formula  measured  functional  remark  result
hexagonal CdSe (101̄0) grown on cubic InSb (110)  -  r2SCAN+rVV10  -  W_sep 0.36 J/m^2; shortest distance across the interface 2.67 Å; interface dipole 0.38 eV
tetragonal MnPt (110) grown on tetragonal Cu₂S (100)  -  r2SCAN+rVV10  this method failed a lab check: work of separation  W_sep 2.14 J/m^2
cubic ScAl₃ (110) grown on cubic La₂O₃ (110)  -  r2SCAN+rVV10  this method failed a lab check: work of separation  W_sep 1.83 J/m^2
trigonal Ni₂In₃ (0001) grown on trigonal Co₂AlSi₂ (0001)  -  r2SCAN+rVV10  -  W_sep 2.06 J/m^2; shortest distance across the interface 2.37 Å; V_CPD -0.75 eV
Cmce CoGe2(201) on R-3m Cs2O(10-14)  -  r2SCAN+rVV10  this method failed a lab check: work of separation  W_sep 0.96 J/m^2
Mo(110) on Mo-ended Mo2B(001) (CuAl2 structure)  -  r2SCAN+rVV10  -  W_sep 5.65 J/m^2; W_adh (upper limit 2 × metal surface energy) 5.65 J/m^2; contact angle θ 48 °; equilibrium interfacial distance d_0 2.26 Å
cubic InSb (110) grown on tetragonal NdSF (001)  -  r2SCAN+rVV10  -  W_sep 0.31 J/m^2; shortest distance across the interface 3.43 Å; interface dipole -0.43 eV
rhombohedral NiS (022̄1) grown on orthorhombic CaAg (001)  -  r2SCAN+rVV10  -  W_sep 2.27 J/m^2; shortest distance across the interface 2.50 Å; V_CPD 2.22 eV
BL Mn₃Te₄  -  r2SCAN+rVV10  this method failed a lab check: work of separation  work of separation W_sep 0.531 J/m^2
trigonal TiTe₂ (0001) grown on cubic ZnS (111)A  -  r2SCAN+rVV10  this method failed a lab check: work of separation  W_sep 0.44 J/m^2
orthorhombic CaZrO₃ (010) grown on cubic GaP (110)  -  r2SCAN+rVV10  -  W_sep 1.14 J/m^2; shortest distance across the interface 1.98 Å; interface dipole -1.79 eV
Ag (001)/Mg-terminated KMgF₃ (001)  -  r2SCAN+rVV10  this method failed a lab check: a work of adhesion's change between two substrates  W_sep 0.47 J/m^2; W_adh (upper limit 2 × metal surface energy) 0.47 J/m^2; contact angle θ 129 °
orthorhombic ScAlO₃ (100) grown on cubic CdS (110)  -  r2SCAN+rVV10  -  W_sep 0.66 J/m^2; shortest distance across the interface 2.18 Å; interface dipole -0.62 eV
hexagonal Mg (101̄0) grown on tetragonal Gd₂BiO₂ (103)  -  r2SCAN+rVV10  -  W_sep 1.10 J/m^2; shortest distance across the interface 1.98 Å; V_CPD 0.13 eV
tetragonal AlInP₂ (112) [zincblende (110)] grown on tetragonal InGaP₂ (100) [zincblende (110)], lattice match 4  -  r2SCAN+rVV10  -  W_sep 1.94 J/m^2; minimum film–substrate interatomic distance 2.37 Å; interface dipole -0.22 eV
Fe (110)/NiGe (111)  -  r2SCAN+rVV10  -  W_sep 3.38 J/m^2; W_adh (upper limit 2 × metal surface energy) 3.38 J/m^2; contact angle θ 79 °; equilibrium interfacial distance d_0 1.87 Å
rhombohedral MgTiO₃ (0001) grown on hexagonal K₃As (0001)  -  r2SCAN+rVV10  -  W_sep 0.98 J/m^2; shortest distance across the interface 2.43 Å; interface dipole 0.07 eV
cubic CuAu₃ (100) grown on TiO₂ (100) [P4₂/mnm]  -  r2SCAN+rVV10  this method failed a lab check: work of separation  W_sep 0.77 J/m^2
Sn(100) on C(110) (diamond structure)  Sn on C (graphite): work of adhesion 0.07 J/m² (1373 K, liquid metal, wetting angle)  r2SCAN+rVV10  this method failed its lab check  W_sep 2.11 J/m^2; W_adh (upper limit 2 × metal surface energy) 1.19 J/m^2; contact angle θ 0 °
hexagonal Ti (0001) grown on cubic Pd₁₃Te₃ (111)  -  r2SCAN+rVV10  -  W_sep 4.42 J/m^2; shortest distance across the interface 2.40 Å; V_CPD -0.13 eV
orthorhombic AlGaN₂ (100) [wurtzite (11-20)] grown on rhombohedral Sr₃V₂O₈ (011̄2)  -  r2SCAN+rVV10  -  W_sep 1.42 J/m^2; shortest distance across the interface 1.81 Å; interface dipole 0.88 eV
TiSi₂ (010) [Fddd] grown on orthorhombic TiSi (001)  -  r2SCAN+rVV10  -  W_sep 2.46 J/m^2; shortest distance across the interface 2.26 Å; V_CPD 0.51 eV
Li (110)/NiGe (210)  -  r2SCAN+rVV10  this method failed its lab check  W_sep 2.14 J/m^2; W_adh (upper limit 2 × metal surface energy) 1.10 J/m^2; contact angle θ 0 °
Fm-3m DyH2(111) on Fm-3m SnF3(111)  -  r2SCAN+rVV10  this method failed a lab check: work of separation  W_sep 2.96 J/m^2